ZrVMn₄ [R3m] | DFT-r2SCAN | site moments (Zr): -0.29 μB | site moments (V): -2.23 μB